Calculated properties

Experimentally, MgSnO3 (phase not stated) has an optical gap of 3.38 eV (film, direct allowed, spray-deposited from 1:1 Mg:Sn solution, annealed at 500 C, Tauc plot). LiNbO3-type magnesium metastannate was studied in G0W0 with the Bethe-Salpeter equation (from r2SCAN) (remark: estimated for the indirect exciton, with the direct one at 4.68 eV), where its calculated optical band gap (G0W0-BSE) equals 4.56 eV. Pt(Bi) in monoclinic Bi4V2O11 (P2_1/c, no. 14) was studied in the study of a defect (r2SCAN, against HSE06's band edges), where its defect formation energy (DFE) with EF at the center of the band gap, under defect-favoring growth conditions equals 2.06 eV.